Within DFT (r2SCAN), PtBe2 in #139 is found to have a magnetic moment per atom of 0.0 μB/atom. Within r²SCAN+rVV10, CaSb2S4 in #166 is found to have an electron density-of-states effective mass of 0.80 m_e, a lightest principal electron mass of 0.22 m_e, a vertical energy gap from the conduction band edge to the next band up of 0.35 eV, a valence-band DOS effective mass of 1.48 m_e, a lowest hole effective mass in any crystal direction of 1.14 m_e and a maximum eigenvalue of the hole effective-mass tensor of 1.36 m_e. niobium monotelluride in #59 was studied in r²SCAN+rVV10, where its highest magnetic moment on any atom equals 1.60 μB, its saturation magnetization equals 0.00 T, its magnitude of the spin polarisation of the Fermi-level density of states equals 0.0 % and its energy change from FM to the most stable non-FM ordering equals -558 meV per magnetic atom. Within r²SCAN+rVV10, BaPoO3 in #161 is found to have an E_f of -2.0 eV/atom. Cu2Ge4SiSe7 in #44 was studied in DFT (r2SCAN), where its heavier-carrier mean m* equals 0.45 m_e. Within hybrid DFT (HSE06), HgTh2N2Se2 in #137 is found to have a volume per atom of 22 Å³ per atom. Within r²SCAN+rVV10, Mo3O9·H2O in #8 (remark: without LO-TO splitting) is found to have a highest optical phonon frequency at Γ of 3734 1/cm. Within isotropic Eliashberg theory in r²SCAN, Zr2TiMoGa2 in #71 is found to have a superconducting T_c within the isotropic approximation to Eliashberg theory of 0.9 K. Within r²SCAN+rVV10, ZrReRuAl in #216 is found to have an E_f of -0.3 eV/atom. Within DFT (r2SCAN), Zr2BeB3 in #25 is found to have a theoretical band gap E_g of 0.0 eV. Within r²SCAN+rVV10, LiY3SiSe6S in #4 (remark: without LO-TO splitting) is found to have a highest optical phonon frequency at Γ of 498 1/cm. NaBeN in P-6m2 (carriers: holes) was studied in a model fitted to full electron-phonon transport (PBEsol, on bands fitted to HSE06's, with spin-orbit coupling), where its optimal orientation-averaged p-type S²σ from a model fitted to full e-ph matrix elements equals 16 μW/(cm K²). Within DD-r²SCANH with spin-orbit coupling, Tl2GeCl4 in Aea2 is found to have a theoretical band gap E_g of 4.4 eV. Within r²SCAN+rVV10, CaMgGe in #62 is found to have a conduction-band effective mass of 0.56 m_e. CsAu3Cd4 in #123 was studied in r²SCAN+rVV10, where its volume per atom equals 25 Å³ per atom. Within DFT (r2SCAN), LiMgPd in P4/nmm is found to have a magnetic moment per atom of 0.0 μB/atom. Within DFT (PBE), CsNbOS2 in #99 is found to have an E_f of -1.5 eV/atom. Within DFT (PBEsol), ErYbMg2 in #123 is found to have a mean linear thermal expansion coefficient at room temperature (full QHA, PBEsol) of 18.2 ppm/°C, a PBEsol share of the thermal expansion from γ > 0 modes offset by γ < 0 modes at room temperature of 0.0 % and a PBEsol adiabatic pressure derivative of temperature (∂T/∂p)_S at room temperature of 9.9 K/GPa. Within r²SCAN+rVV10, PbHgI4 in #8 is found to have a density of 6.11 g/cc, an energy above the convex hull of competing phases of 26 meV atom⁻¹ and a cohesive energy of 2.12 eV/atom. Within r²SCAN+rVV10, NdYSbTe3 in #6 is found to have a ħω_p,max − ħω_p,min of 4.82 eV. sodium yttrium oxide in #166 (temperature: 300) was studied in Boltzmann equation in PET-MAD, on a structure that the potential relaxed and DFT didn't, where its off-diagonal share of the lattice thermal conductivity at room temperature in an MLIP-based BTE calculation equals 3 %, its fraction of the scattering of heat-carrying phonons arising from four-phonon (4ph) processes at room temperature in a Boltzmann transport calculation with a machine learning interatomic potential (MLIP) equals 14 % and its phonon mean free path at 50% cumulative lattice thermal conductivity at room temperature (BTE, machine-learning potential) equals 13.2 nm. Within DFT (r2SCAN), KZrO2 in #166 is found to have a magnetic moment per atom of 0.0 μB/atom. Within DFT (r2SCAN), Li4WO5 in #79 is found to have a volume per atom of 9 Å³ per atom. Within a fit to the RPA's screening (on r²SCAN's bands), Ba2Sr2Ti3GeO12 in #224 is found to have a screening wave vector of 1.44 Å⁻¹.